Calculated properties

## LiCoCl3 (Cmc21), spins alternating (001) planes
r²SCAN+D3(BJ) results
computed band gap: 1.62 eV